Si₀.₅Ge₀.₅(100)-2×1 capped with one H per dimer atom, etch step (*Ge)(*GeH)(*Si)SiH + H(g) → (*Ge)(*Si)SiH2 + *GeH• (H• breaking the Si-Ge dimer bond, from the Si side), initial bond lengths at one Si site: Si–H 1.49 Å, Si–Si 2.36 Å, Si–Ge 2.40 and 2.45 Å, cell area 1.22 nm²; r2SCAN+rVV10 (remark: this method missed its lab check on barriers; no saddle was found; one random arrangement of the alloy; semilocal DFT tends to lower or remove radicals' barriers); activation barrier (from the start of the path) 0.00 eV
beta-Si₃N₄ (0001) with 6.0 OH and 6.0 NH groups per nm², reaction N-H* + Mo(C6H6)2 → N-Mo(C6H6)(C6H6·H)*, slab cell with a surface area of 1.50 nm²; HSE06-D3(BJ)//r2SCAN+rVV10 (remark: r2SCAN+rVV10 missed its lab check on barriers; a higher saddle may lie on the way; a lower path may exist; from a constrained structure, not a true saddle; its electronic state is in doubt; the path was followed in a higher electronic state; the saddle may be that of another motion; the slab has a lower form); activation barrier (from the adsorbed state) 2.70 eV